Formula; Space group; Theory; Remark; ΔE_f [eV/atom]
GaV; Cmcm; r²SCAN+rVV10; -; -0.19
GaHf2C; R-3m; r²SCAN+SOC; doubtful: it includes the strain energy of another functional's geometry; -0.85
AgKF2; R-3m; LDA; doubtful: it includes the strain energy of another functional's geometry; -1.87
Hf2S4Br3Cl; P1; LDA; -; -1.60
ordered Hf0.25Ti0.75N; Pmmm; LDA; -; -2.17
Sn3WS5Se3; Pm; r²SCAN+rVV10; -; -0.49
ZnLaPO; R-3m; MACE-MPA-0+D3(BJ) (machine-learned potential); -; -2.00
RuV; P4/mmm; r2SCAN; -; -0.28
AgPtRu2; Pmmm; LDA; -; 0.38
FrRbK2OI2; I4mm; HSE06; -; -1.41
BaAgAl; P4/nmm; HSE06; -; -0.19
Sn4CO; P2/m; PBEsol; -; 0.10
Ga2BaB2O7; R32; LDA; doubtful: it includes the strain energy of another functional's geometry; -2.59
Pd2NbZr7; Amm2; PBEsol; -; -0.25
Y2ScAlS6; R3; HSE06; -; -1.93
ZnAg2SiS2Te2; Fmm2; MACE-MPA-0 (machine-learned potential); -; -0.29